First-principles data

Compound	Space group	System	Theory	Result
chalcopyrite cadmium germanium arsenide	-	-3.6% biaxial strain in the (100) plane	PBEsol	volume 24.2 Å³/atom
Cd4MgPbSe4Te2	Pmm2	at 3 GPa	MACE-MPA-0 (machine-learned potential)	volume 31.2 Å³/atom
Ge4Hf3Ni4	Immm	-	PET-OMat-S (machine-learned potential)	formation energy -0.65 eV/atom
Au6BiNi	P4/mmm	on the lattice of Pd6NiBi	r²SCAN	density of states within about 0.2 eV of the Fermi level 0.341 states/eV per atom; shear modulus (Hill average) 29.94 GPa; Young's modulus (Hill average) 86.68 GPa; elastic constant C11 297.6 GPa; elastic constant C12 265.5 GPa; elastic constant C13 265.5 GPa